First-principles data

one-shot HSE06 on r2SCAN+rVV10 orbitals and geometries run on slab model of the monoclinic HfO2 (011) surface (P21/c, free-standing, 10 cation layers), no adsorbates (remark: not checked against measurements) finished: surface energy per unit area (mean of both faces) = 1.61 J/m², ΔE_tot w.r.t. the bulk P21/c phase = 375.7 meV per cation
r2SCAN-D4/SMD//B3LYP-D4 run on HF2⁻ attack in water that cleaves the Ge–O bond of GeF3-OSiH3 (a molecular model of SiGe oxide), 3 extra explicit H2O, [etchant] = 1 M, associative alternative to the lowest pathway found (remark: this method missed its lab check; rough, as a constrained structure stands in for a saddle) finished: overall free-energy barrier ΔG‡ (25 °C, largest climb from the reactants or any earlier minimum) = 51.2 kJ mol⁻¹
HSE06-D3(BJ)//r2SCAN+rVV10 with a CCSD(T) cluster correction run on (2×1) Si0.5Ge0.5(100) with one hydrogen atom chemisorbed on each atom of the surface dimers, etch step (*Ge)2(*SiH)GeH + F(g) → (*Ge)2(*SiH)Ge• + HF(g) (F• taking H), simulation box with 1.22 nm² in-plane area (remark: this method missed its lab check on barriers; no saddle was found; one random arrangement of the alloy; semilocal DFT tends to lower or remove radicals' barriers) finished: overall reaction barrier, taken as the greatest climb from any state to a later one on the energy profile including desorption = 0.15 eV
rev-vdW-DF2//r2SCAN+rVV10 run on clean (0001) surface of ruthenium, reaction [C3H8N]* + Hf(NMe2)4 → NMe2* + [C3H8N]Hf(NMe2)3* (Hf(NMe2)4 = tetrakis(dimethylamido)hafnium) at a full inhibitor layer of trimethylamine (bound by NMe3 → C3H8N* + ½ H2; 3.2 per nm²), 1.57 nm² of surface per supercell (remark: not checked against measurements; from a constrained structure, not a true saddle; the true top may be higher) finished: transition-state level, with the zero of energy at the separated reactants = 0.84 eV, E_TS − E_IS, with the adsorbed state as initial state (IS) = 1.51 eV
r2SCAN+rVV10 run on Si(100)-p(2×2) (clean, buckled dimers), band of the antisymmetric deformation of CH3 bonded to N (mixed with the antisymmetric deformation of CH3 bonded to C; scissor of CH2 bonded to C and N; 10 modes per cell) at the reacting site after the step Hf(NEtMe)4 → Hf(NEtMe)3* + NEtMe*, computational cell 1.2 nm² in area (remark: the product may have lower forms) finished: minimum harmonic wavenumber among the band's modes = 1425 cm^-1, harmonic frequency ω of the band's highest-frequency mode = 1500 cm^-1, harmonic IR band position for out-of-plane polarization = 1454 cm^-1, ω_harm (E ∥ surface) = 1461 cm^-1
LDA run on bilayer of H-MoSTe (Te-Mo-S from the bottom) on MoSe2 midway between AbA BaB and AbA CbC stacking, stacking order: bottom → top, anions: uppercase, in-plane lattices: strained to match (remark: not checked against measurements) finished: ΔE relative to AbA BaB stacking = 42.83 meV per unit cell, spacing of the atomic planes bounding the van der Waals gap = 3.437 Å, dipole potential step (upper vacuum relative to lower vacuum) = -1259.4 mV
r2SCAN run on amorphous multicomponent oxide with In, Ga and Zn cations in a mole ratio of 1:4:1, Ga atom (neighbours O at 1.84, 1.86, 1.86 and 1.87 Å; nearest metal Ga at 3.06 Å; 4.41 Å from the defect) at an O vacancy (charge +1; the missing O was bonded to 1 In and 2 Ga; nearest metals In at 1.6 Å, Ga at 2.6 Å, Ga at 3.1 Å, Zn at 3.3 Å and Ga at 3.4 Å) (remark: not checked against measurements; a learned potential made the glass; this method's Ga and In couplings were 30 to 70% too small in two measured radicals; the isotropic part lacks core polarization; this form is never the stable one in HSE06) finished: isotropic ⁶⁹Ga hyperfine interaction A_iso = 49.7 MHz, principal hyperfine parameter A_ii(⁶⁹Ga), smallest by absolute value = 48.1 MHz, ⁶⁹Ga HFC tensor principal value of intermediate magnitude = 48.4 MHz, principal ⁶⁹Ga hyperfine coupling constant of largest magnitude = 52.5 MHz
HSE06 run on Ca2MgPt2 (space group Immm) (remark: not checked against measurements) finished: Sharvin conductance per unit area through the (001) plane = 0.399 ×10¹⁵ S/m², Sharvin conductance per unit area through the (100) plane = 0.519 ×10¹⁵ S/m², Sharvin conductance per unit area through the (010) plane = 0.540 ×10¹⁵ S/m², Sharvin conductance per unit area through the (110) plane = 0.537 ×10¹⁵ S/m², Sharvin conductance per unit area through the (101) plane = 0.524 ×10¹⁵ S/m², Sharvin conductance per unit area through the (011) plane = 0.517 ×10¹⁵ S/m²
CCSD(T)//ωB97X-D3(BJ) run on electron-attachment-induced fragmentation of vapor-phase SiHBr2 into SiHBr⁻ and neutral Br (remark: not checked against measurements) finished: thermochemical onset at 0 K = 1.27 eV
dielectric-dependent range-separated hybrid r2SCAN run on Ir on Pt's site beside a vacancy of S in free-standing monolayer 1T-PtS2 finished: stable charge state at midgap Fermi level = 0.00 e, upper limit of the stable charge-state range = 1 e, lower limit of the stable charge-state range = -1 e
r2SCAN on r2SCAN+rVV10 geometries run on amorphous Al2O3 with 7.2 OH per nm², surface O atom (bonded to 3 Al; accepting an H bond from O; 2.9 Å below the adsorbate-free surface's top heavy atom) beside reacted SiCl2 (turned into Cl2HOSi (with OH from the slab, on Al)), coverage 0.90 per nm² (remark: one small patch, and a learned potential made the glass; the surface is metastable, as it has a lower form; other products may be lower) finished: ground-state q_Bader(O) = -1.63 e, Bader atomic charge q(O) in the core-hole final state, hole charge counted = -0.94 e
HSE06 run on N vacancy with added F near the interface of pseudomorphic Al0.25Ga0.75N on GaN(0001), at a depth of 1.6 Å in GaN, measured from interface 1 between its Ga face (0001) and Al0.25Ga0.75N (remark: one site in one model; shallow levels aren't counted) finished: energetically favoured charge state with E_F at the top of the GaN valence band = 2 e, q (E_F at GaN CBM) = 0.00 e
r2SCAN run on O-doped Σ7 (321)[-111] symmetric tilt grain boundary in fcc Ir, solute concentration at the boundary of 1 atom/0.83 nm² (remark: not checked against measurements) finished: surface binding energy of the solute relative to a substitutional site in bulk Ir, negative for binding, at the most stable site on either fracture surface = -4.38 eV
ωB97X-D3(BJ) run on gaseous AlHEt⁻, singlet, anion of: ethylhydridoaluminium finished: zero-point energy correction = 1.849 eV
transition-state theory on RPBE with r2SCAN+rVV10's prefactor run on isolated Mo adatom on Cu(111) under 1.5% biaxial compressive strain (remark: not checked against measurements; only a scale, as the barrier is under 3 kT) finished: hopping rate per path in the easiest direction at 25 °C = 6.1e+11 s⁻¹, hopping rate per path in the easiest direction at 100 °C = 6.9e+11 s⁻¹, hopping rate per path in the easiest direction at 250 °C = 8.1e+11 s⁻¹, hopping rate per path in the easiest direction at 400 °C = 8.8e+11 s⁻¹
r2SCAN run on amorphous In-Ga-Zn oxide (In:Ga:Zn = 1:3:2), In atom (bonded to 4 O; to 5 O without the defect; 2.85 Å from the defect) at interstitial H (charge -1; as H on metal; nearest metals In at 1.8 Å, Zn at 2.0 Å, In at 2.8 Å, Ga at 2.9 Å and Zn at 3.2 Å) (remark: such values missed their lab check, which had only other elements; a learned potential made the glass; usually not the lowest form at this charge) finished: ¹¹⁵In quadrupole coupling C_Q (eQV_zz/h) = 276 MHz, η_Q = 0.44
r2SCAN ΔSCF run on a-HfO2/a-SiO2 capacitor with TiN(001) top and bottom electrodes and an extra 1.7 O atoms per nm², added O atom (bonded to 1 Ti at 2.02 Å and 2 Hf at 2.08 to 2.09 Å; 2.0 Å into the amorphous HfO2 from the electrode's outer plane) at interstitial O (2.0 Å into the amorphous HfO2 from the electrode's outer plane) in a stack (remark: atoms' shifts narrowly missed their lab check; one small model of the interface; includes a wider rearrangement of the stack; atoms move off their sites; the oxide's binding energies are probably too high) finished: O 1s binding energy relative to the Fermi level, calibrated to one measured line = 530.59 eV
r2SCAN run on wurtzite AlN alloyed with Zn and Si at 16.7% and 16.7% of the cation sites, respectively, (0001) film, equibiaxial strain -1%, one SQS realization (Al32Zn8Si8N48), single polarization domain (remark: the same calculation in r2SCAN+rVV10 missed its lab check) finished: clamped-film piezoelectric coefficient d33,f along the film normal = 2.38 pm/V
r2SCAN+rVV10 run on SnS-type monolayer SnS, with +4% biaxial strain applied, after relaxing an initially polar structure (remark: not checked against measurements) finished: closest Sn–S contact around 5-coordinate Sn = 2.56 Å, max d(Sn-S) for CN(Sn) = 5 = 3.50 Å
r2SCAN + SOC + Boltzmann transport with a constant mean free path run on Zr5CuSb3 (space group P63/mcm), relaxed using the r2SCAN functional (remark: the same calculation in r2SCAN missed its lab check; so anisotropic that a polycrystal's value can lie far from the mean) finished: normal Hall coefficient at 295 K (low field along a, negative for n-type conduction) = 3.62 ×10⁻¹⁰ m³/C, initial slope dρ_H/dB of the ordinary Hall resistivity at 295 K for B ∥ c (negative if electron-like) = -21.4 ×10⁻¹⁰ m³/C, low-field ordinary Hall constant at 295 K, averaged over field directions (positive if hole-like) = -4.72 ×10⁻¹⁰ m³/C
HSE06 run on aluminum nitride, point defect Na_{Al}, most favourable atomic arrangement for each defect charge (remark: not checked against measurements) finished: change in charged-state formation energy at E_F = VBM, q = -2, hydrostatic ΔV/V = -1.5% = 200 meV, change in charged-state formation energy at E_F = VBM, q = -2, hydrostatic ΔV/V = +1.5% = -205 meV, formation energy at -2% (001) biaxial strain relative to the unstrained crystal, charge state -2, Fermi level at the valence band maximum = 817 meV, formation energy at +2% (001) biaxial strain relative to the unstrained crystal, charge state -2, Fermi level at the valence band maximum = -904 meV, change in defect formation energy at -1% strain under uniaxial stress along [100] for charge state -2, most favorable orientation, Fermi level at the VBM = 156 meV, change in defect formation energy at +1% strain under uniaxial stress along [100] for charge state -2, most favorable orientation, Fermi level at the VBM = -165 meV
HSE06 (partly with r2SCAN force constants) + T-matrix and Boltzmann transport run on α-Ga2O3 (space group R-3c), Ge on Ga's site, charge +1, no free-carrier scattering, 1e20 defects/cm³, averaged over directions (remark: the same calculation in r2SCAN missed its lab check on dopants that give free carriers; the defect's scattering is probably a little low) finished: lattice thermal conductivity κ_L at 300 K for a boundary mean free path of 20 nm = 5.59 W/mK, lattice thermal conductivity κ_L at 300 K for a boundary mean free path of 100 nm = 8.50 W/mK, lattice thermal conductivity κ_L at 300 K for a boundary mean free path of 1000 nm = 12.3 W/mK
ωB97M-V//ωB97X-D3(BJ) run on cleavage of free RuHF⁺ into RuF and H with the charge retained on the H fragment (remark: not checked against measurements; unsure, as CCSD(T) disagrees) finished: dissociation energy D_0 = 7.11 eV
r2SCAN + SOC run on ordered Mg0.5Zn0.5Ag (space group Fm-3m) (remark: not checked against measurements) finished: total Fermi surface area, summed over both spins = 34.5 Å⁻², average Fermi velocity = 14.3 ×10⁵ m/s, density of states at the Fermi level = 0.252 states/(eV atom)
r2SCAN-D4/SMD//B3LYP-D4 run on aqueous cleavage of the Si-O bond of Si(CH2Cl)(OH)2-OSiH3 (a cluster model of a low-k film or a silane's monolayer) by HF with H3O⁺, explicit solvation by 3 extra waters, 1 molar etchant in preassociated form, associative channel (remark: this method missed its lab check) finished: relative Gibbs energy of the pre-reactive complex (25 °C, separated reactants as zero) = 19.2 kJ mol⁻¹, G_rel of the 1st TS (Si–F formation with 3-fold H transfer, 25 °C, separated reactants as reference) = 64.7 kJ mol⁻¹, free energy of intermediate 1 (adduct) at 25 °C with respect to the separated reactants = 27.9 kJ mol⁻¹, relative Gibbs energy of the adduct INT2 (25 °C, separated reactants as zero) = 46.3 kJ mol⁻¹, Gibbs free energy of TS3 (H transfer) relative to the separated reactants at 25 °C = 46.1 kJ mol⁻¹, G(INT3, adduct) − G(separated reactants) at 25 °C = 44.7 kJ mol⁻¹
ωB97M-V//r2SCAN+rVV10 run on fluorinated wurtzite ZnO(0001), with 5.6 bridging F per nm², etch step *ZnF2 + *O + HF(g) + H2O(g) → *ZnF2-F + *O-H + H2O(g) (HF splitting its H-F bond over ZnF2 and O, with H2O as the proton's relay), periodic surface cell, 1.08 nm² in area (remark: not checked against measurements; the polar slab has an unscreened field) finished: coadsorption energy of the two molecules before reaction (negative = bound) = -1.98 eV, reaction energy from the separated reactants to the separated products, at the best site found = -0.91 eV
r2SCAN run on amorphous In-Ga-Zn oxide (In:Ga:Zn = 3:1:1), In atom (bonded to 6 O; to 5 O without the defect; 2.94 Å from the defect) at interstitial H (charge +1; as a hydroxyl; nearest metals In at 2.5 Å, In at 2.8 Å, In at 2.9 Å, In at 3.1 Å and In at 3.1 Å) (remark: not checked against measurements; a learned potential made the glass; without the cell's charged background, about 0.2 eV higher per unit of positive charge; with the core hole its sign may differ) finished: initial-state In 1s core-level binding energy shift relative to the In average in the defect-free film = 0.24 eV, initial-state In 1s core-level binding energy shift relative to the same atom in the defect-free structure = 0.23 eV
LDA run on HfO2 (polar orthorhombic, No. 29) doped with Si and Sn on 3.12% and 3.12% of the cation sites respectively, zero stress, single Hf30SiSnO64 SQS, single domain, axis 1 ∥ long axis, axis 3 ∥ P (fluorite reference) (remark: not checked against measurements) finished: stiffness tensor element c11 = 370 GPa, stiffness tensor element c22 = 401 GPa, stiffness tensor element c33 = 398 GPa, stiffness tensor element c23 = 139 GPa, stiffness tensor element c13 = 117 GPa, stiffness tensor element c12 = 144 GPa
rev-vdW-DF2 run on the reaction SiCl2I* → SiCl2* + I* on Si-terminated MnP-type RhSi(011) (axes b < a < c) (remark: not checked against measurements) finished: reaction energy for separately adsorbed reactants and products = -0.56 eV
r2SCAN+rVV10 run on pseudomorphic Ni overlayer on Ir(111) (remark: this method missed its lab check on wetting) finished: formation energy per atom of monolayer 1 relative to the unstrained bulk metal (negative = wetting) = 0.04 eV, per-atom energy of added monolayer 2 with the unstrained bulk metal as zero = 0.11 eV, per-atom energy of added monolayer 3 with the unstrained bulk metal as zero = 0.25 eV, surface energy change Δγ at 1 ML, with the film metal referenced to its bulk = 0.11 J/m², E_b per atom at 1 ML vs. free atoms (positive = bound) = 4.81 eV, energy per atom to bury the first monolayer beneath the top substrate layer = -0.10 eV
RPBE//rev-vdW-DF2 run on formation of adsorbed Cp and H from adsorbed cyclopentadiene on the RuAl(100) slab terminated by aluminum finished: transition-state energy relative to the adsorbed reactant = 0.78 eV, transition-state level on the energy profile, with the gas-phase reactant as zero = 0.17 eV
optB88-vdW//rev-vdW-DF2 run on reaction Ni(cyclo[CCHCHCHCH])(CH2CHCH2)* → Ni(CH2CHCH2)* + cyclo[CCHCHCHCH]* on Ni/Si-terminated NiSi(111) (remark: the same calculation in rev-vdW-DF2 missed its lab check; the barrier may be far too high, as the path may not begin at the reactant's lowest pose; DFT didn't follow the whole path) finished: transition-state energy relative to the adsorbed reactant = 0.49 eV